DFT results

- SrSi2 (strontium disilicide) (No. 166), Ba_Sr defect, 1 out of 8: r²SCAN density of electronic states g(E) within roughly 0.4 eV on either side of the Fermi level 0.166 states/eV per atom
- Ni4In3Bi3 (No. 6), Mn_Ni defect (site 3 of 4), 12.5% Mn doping: GGA-PBEsol density of electronic states g(E) within roughly 0.4 eV on either side of the Fermi level 0.623 states/eV per atom, spin polarization ratio near the Fermi energy -8.24 %, net magnetic moment of the simulation cell (spin only) 3.512 Bohr magnetons, maximum spin magnetic moment on a single atom 3.454 Bohr magnetons
- CsClF6 (R-3m), (11-20) surface, 14.3 Å film: HSE E_vac − E_VBM 8.56 eV
- Hf4Se7Te (P3m1), neutral Se vacancy (site 7 of 7), 36-atom cell: r2SCAN+D3(BJ) average nearest-neighbor outward relaxation at the defect site 0.339 Å, maximum host-atom displacement 0.363 Å
- Ag3AsSe4 (No. 31), (1 0 0) surface plane, 8.0 Å slab: r²SCAN conduction band minimum below the vacuum level 3.79 eV
- ScInTe2 (R3m), neutral Te vacancy (site 1 of 2), 28-atom cell: r²SCAN average nearest-neighbor outward relaxation at the defect site 0.167 Å, maximum host-atom displacement 0.904 Å
- Pt3Au2 (P-3m1), Cd substituting for Au, 1 in 14: rMS-RPBEl (remark: doubtful: it includes the strain energy of another functional's geometry) ΔE_sub -0.92 eV
- HfRhAs (No. 189), (10-10) surface plane, 22.9 Å slab: HSE workfunction 3.68 eV